At the PET-OMAD-S (machine-learned potential) level, Cd3PbS3Te (P3m1) (remark: without LO-TO splitting) shows a highest zone-center phonon frequency of 282 cm-1. According to HSE06, BaCuPF (P4/nmm) (on the lattice of BaMnPF) (remark: without LO-TO splitting) has a highest zone-center phonon frequency of 252 cm-1. According to PBEsol, Zr2CuGe (zirconium copper germanide) (P4/mmm) (same cell size and shape as Ti2CuGe) (remark: without LO-TO splitting) has a highest zone-center phonon frequency of 322 cm-1. According to PBEsol, intermetallic Hf2V3Pt (R-3m) (ε_[0001] = +1.5%, uniaxial) (remark: without LO-TO splitting) has a highest zone-center phonon frequency of 326 cm-1.